Calculated properties

With r2SCAN meta-GGA, we obtain for Pd on Ta's site in amorphous Ta4N5 (mean over sites) (remark: not checked against measurements; a learned potential made the glass; some hops differ from the host atom's; only 2 sites gave a value; sites were chosen for an easy hop of the host's atom) an activation energy of the vacancy hop relative to Ta's own (barrier difference less binding) of 0.57 eV.